| compound | method | BEEF-vdW ensemble uncertainty in the O adsorption energy [eV] | BEEF-vdW ensemble standard deviation of the CO adsorption energy [eV] | BEEF-vdW error estimate for the adsorption energy of O relative to that of CO [eV] |
|---|---|---|---|---|
| Heusler MgPd<sub>2</sub>Sb(110) slab | the study of adsorption in BEEF-vdW (on RPBE's structures) | 0.42 | 0.13 | 0.38 |